rev-vdW-DF2 gives one germanium atom replacing aluminum in the uppermost plane of the aluminum-terminated (001) face of theta-CuAl$_{2}$ a perpendicular height of germanium measured from the outermost atoms of the clean surface of -0.09 angstrom, an off-site displacement of Ge of 0.23 angstrom, a Ge–Cu nearest-neighbour distance of 2.51 angstrom, a Ge–Al nearest-neighbour distance of 2.59 angstrom, a Bader charge on Ge of -0.63 e and a maximal displacement magnitude among host atoms of 0.18 angstrom.

rev-vdW-DF2 gives substitutional Ge at a lattice site 0.7 Å below the stepped Mo(321) surface a perpendicular height of germanium measured from the outermost atoms of the clean surface of -0.50 angstrom, an off-site displacement of Ge of 0.28 angstrom, a Ge–Mo nearest-neighbour distance of 2.67 angstrom, a Bader charge on Ge of -0.43 e and a maximal displacement magnitude among host atoms of 0.09 angstrom.